First-principles data

tetragonal BeMoO4(112) slab (space group I-4) / r2SCAN / specific surface energy 0.35 J m-2
In13P11S3 (space group P3), (41-50) surface / r2SCAN (remark: may be polar) / specific surface energy 0.66 J m-2
cubic Bi2Sn3Te3(110) slab (space group Pm-3m) / r2SCAN+rVV10 / specific surface energy 0.45 J m-2
hexagonal V3W2B4C3(10-12) slab (space group P-6m2) / r2SCAN / specific surface energy 3.22 J m-2
Rb3SbTe4 (space group Pnma), (021) surface / r2SCAN+rVV10 / specific surface energy 0.27 J m-2
rhombohedral RbTiTe2(10-11) slab (space group R-3m) / r2SCAN / specific surface energy 0.22 J m-2
monoclinic Ti2Mo2C3(31-1) slab (space group C2/m) / r2SCAN / specific surface energy 1.99 J m-2
cubic Ta24Os5Au3(310) slab (space group Im-3) / r2SCAN / specific surface energy 3.13 J m-2
orthorhombic K3LiGe2Si2(011) slab (space group Pnma) / r2SCAN / specific surface energy 0.37 J m-2
Ni2Pd2PtAg (space group P4/mmm), (103) surface / r2SCAN / specific surface energy 1.45 J m-2
hexagonal ScNb3B8(11-21) slab (space group P6/mmm) / r2SCAN / specific surface energy 2.51 J m-2
Ba3Sn4Ge2 (space group P3m1), (01-12) surface / r2SCAN / specific surface energy 0.59 J m-2
orthorhombic AgCu2AsS4(120) slab (space group Pmn21) / r2SCAN+rVV10 / specific surface energy 0.48 J m-2
GaTi2TaO8 (space group P2/c), (11-1) surface / r2SCAN / specific surface energy 1.16 J m-2
tetragonal Ti4MnGaAl2(101) slab (space group P4/mmm) / r2SCAN / specific surface energy 1.95 J m-2
Cs3Au3Bi2 (space group P21/m), (10-1) surface / r2SCAN / specific surface energy 0.16 J m-2
NaBaAsO4 (space group P3m1), (10-10) surface / r2SCAN (remark: perhaps lowered by a distortion) / specific surface energy 0.63 J m-2
tetragonal Fe4Ir(120) slab (space group I4/m) / r2SCAN / specific surface energy 2.70 J m-2
Si2B11P (space group Cm), (20-1) surface / r2SCAN (remark: may be polar) / specific surface energy 2.61 J m-2
monoclinic Rh3O4F(010) slab (space group Cm) / r2SCAN / specific surface energy 1.57 J m-2
hexagonal perovskite CsMgCl3(21-30) slab / r2SCAN / specific surface energy 0.18 J m-2
LuTcN3 (space group Pnma), (110) surface / r2SCAN / specific surface energy 0.94 J m-2
Mg4Si2O7(OH)2·H2O (space group Imm2), (101) surface / r2SCAN+rVV10 / specific surface energy 0.86 J m-2
hexagonal MoN2(10-12) slab (space group P-6m2) / r2SCAN (remark: may be polar) / specific surface energy 2.49 J m-2
Hg3Cd4Te6I2 (space group P3m1), (11-20) surface / r2SCAN+rVV10 / specific surface energy 0.26 J m-2
orthorhombic NaRuO3(010) slab (space group Pnma) / r2SCAN (remark: may be polar) / specific surface energy 1.11 J m-2
tetragonal Y2Rh3AuZn2(001) slab (space group P4/mmm) / r2SCAN+rVV10 / specific surface energy 1.53 J m-2
hexagonal CoAuO2(20-21) slab (space group P63/mmc), no spin / r2SCAN (remark: may be polar) / specific surface energy 1.45 J m-2
tetragonal HgTe(100) slab (space group P42/mnm) / r2SCAN+rVV10 / specific surface energy 0.07 J m-2
double perovskite Ba2CaTeO6(110) slab / r2SCAN+rVV10 / specific surface energy 1.43 J m-2
hexagonal TaBeB(0001) slab (space group P63/mmc) / r2SCAN / specific surface energy 3.97 J m-2
Co9B (space group Cmcm), (001) surface / r2SCAN / specific surface energy 2.65 J m-2